gaseous TiCl, name: titanium monochloride
functional: ωB97M-V//ωB97X-D3(BJ)
contribution of titanium 4s atomic orbitals to the molecular orbital holding the excess electron in the relaxed anion: 80 %
contribution of titanium 3d atomic orbitals to the molecular orbital holding the excess electron in the relaxed anion: 4 %
share of the attached electron's orbital in the relaxed anion not accounted for by the isolated atoms' occupied shells: 13 %
root-mean-square (RMS) radius of the orbital occupied by the extra electron in the geometry-optimized anion: 2.5 Å

gaseous TiF(OH), name: fluoro(hydroxo)titanium
functional: ωB97M-V//ωB97X-D3(BJ)
contribution of titanium 4s atomic orbitals to the molecular orbital holding the excess electron in the relaxed anion: 66 %
contribution of titanium 3d atomic orbitals to the molecular orbital holding the excess electron in the relaxed anion: 27 %
share of the attached electron's orbital in the relaxed anion not accounted for by the isolated atoms' occupied shells: 7 %
root-mean-square (RMS) radius of the orbital occupied by the extra electron in the geometry-optimized anion: 2.4 Å